Calculated properties

r2SCAN predicts that a (001)-oriented surface of AuPdF4 (space group C2/c) (terminated by half a plane of Au over F) has a magnetization integrated within the sphere around each topmost Pd atom of 0.40 Bohr magnetons. r2SCAN gives a (100)-oriented surface of Al4AuCu (space group P4/mmm) (terminated by CuAl2 over AuAl2 and, on the other side, terminated by AuAl2 over CuAl2) an avg. surface energy γs of 1.39 J m-2 and an average isotropic surface stress (positive = tensile) of 1.0 N/m. HSE06 gives the La_Hf-V_O complex in zircon-type HfSiO4 (remark: shallow levels aren't counted) a maximum stable charge of 2 e and a minimum stable defect charge q of -3 e. HSE06 gives Mo_Si in 4H-SiC (space group P63mc) (on the 2a site, fractional coordinates 0, 0, 0) a (2+/+) charge transition level above the VBM of 0.57 eV, a (2+/+) charge transition level below the CBM of 2.58 eV, a (+/0) charge transition level above the VBM of 1.20 eV and a (+/0) charge transition level below the CBM of 1.94 eV. r2SCAN predicts that a random mixed crystal of Zr2.25Sc0.75Fe2Si3 (space group Cmcm) has a mean abs. μ_spin in Fe spheres of 2.03 Bohr magnetons. HSE06 predicts that a random mixed crystal of ZnSi0.625Sn0.375P2 (space group I-42d) has a calculated bandgap energy of 1.97 eV. HSE06 gives V_H in TlLiHPO3 (space group C2) (remark: further charges may be stable) a (+/-) charge transition level above the VBM of 3.22 eV, a (+/-) charge transition level below the CBM of 1.92 eV, a (-/3-) charge transition level above the VBM of 4.86 eV and a (-/3-) charge transition level below the CBM of 0.28 eV. r2SCAN with HSE06 band edges predicts that W on Nb's site in Ba2LaNbO6 (space group C2/m) (remark: further charges may be stable) has a number of unpaired spins in charge state +1 of 0.00 and a number of unpaired spins in charge state 0 of 1. r2SCAN with HSE06 band edges predicts that N vacancy in ScWN3 (space group P21/m) (site 2e at 0.78 0.25 0.76) (remark: further charges may be stable) has an E_ZPL (hole capture, initial charge +2) of 1.61 eV, a Franck–Condon relaxation energy on hole trapping by the +2 charge state of 0.68 eV, a mean phonon energy ħω for hole capture at q = +2 of 49 meV, a lower bound to the Huang-Rhys S factor for hole capture at a centre in charge state +2 of 13.9, a classical barrier for nonradiative hole capture in charge state +2 of 0.32 eV and a vertical emission energy for radiative hole capture by the +2 state of 0.93 eV. r2SCAN gives a (211)-oriented surface of MoDyB4 (space group Pbam) (terminated by MoDyB4 over MoDyB4) a WF of 4.04 eV. r2SCAN+rVV10 gives NpBr2F (space group R3m) a single-layer total magnetization of 4 μB per formula unit, a monolayer thickness between outermost atomic centers of 3.90 Å, a layer strain upon isolation from the bulk of 0.0 %, a center-to-center distance between adjacent layers in the bulk of 6.97 Å and a d_min (interlayer, atom to atom) of 3.90 Å. r2SCAN with HSE06 band edges gives Si on Ga's site in Ga2Al2As2O9 (space group Pbam) (in the growth that favours it most) a formation energy with the Fermi level at midgap of 0.61 eV. r2SCAN with HSE06 band edges gives F on O's site in H-LaBO3 (space group P21/m) (site 4f at 0.34 0.02 0.67) a (+/-) charge transition level above the VBM of 4.63 eV and a (+/-) charge transition level below the CBM of 1.63 eV. r2SCAN+rVV10 predicts that a (10-1)-oriented surface of Sn2Se3S (space group P-1) (terminated by Se (out of Sn2Se3) over S, Sn2Se2 (out of Sn2Se3) and Sn2Se3, from the bulk band edges) has an E_vac − E_CBM of 5.98 eV. HSE06 predicts that the N_O-N_O complex in rutile GeO2 has a (-/2-) charge transition level above the VBM of 2.53 eV and a (-/2-) charge transition level below the CBM of 1.21 eV. r2SCAN+rVV10 with HSE06 band edges gives Ga on Cu's site in Cu3Ga3Te4Se2 (space group C2) (site 4c at 0.04 0 0.29, in the growth that favours it most) (remark: further charges may be stable) a formation energy at the VBM for charge state +2 of 0.09 eV, a formation energy at the VBM for charge state +1 of 0.84 eV and a formation energy at the VBM for charge state 0 of 1.53 eV.